DFT results

- hydroxylated monoclinic HfO2(-111), with 2.3 terminal OH, 2.3 bridging OH and 2.3 H2O per nm², surface O atom (bonded to H and Hf, and to Al of the adsorbate; 0.2 Å below the adsorbate-free surface's top heavy atom) beside the adsorbed product of the step O-H* + AlMe3 → O-AlMe2* + CH4, coverage 0.76 per nm²: r2SCAN ΔSCF on r2SCAN+rVV10 geometries (remark: its lab check passed, but had no case like this; the product may have lower forms) O 1s core ionization energy (relative to the vacuum level of the surface with no adsorbate, calibrated using one experimental peak) 536.97 eV, O 1s core-level shift with respect to the substrate line 2.23 eV, initial-state component of the O 1s binding energy shift with respect to the substrate line 0.97 eV, final-state contribution to the O 1s core-level shift relative to the substrate peak 1.26 eV